Computed values

| crystal | symmetry | method | incompressibility [GPa] | experiment |
|---|---|---|---|---|
| Pt2Ru2GeSi | R3m | SevenNet-l3i5 (machine-learned potential) | 197 | - |
| simple cubic As | - | r2SCAN+rVV10 | 87 | As (R-3m): bulk modulus 59 GPa |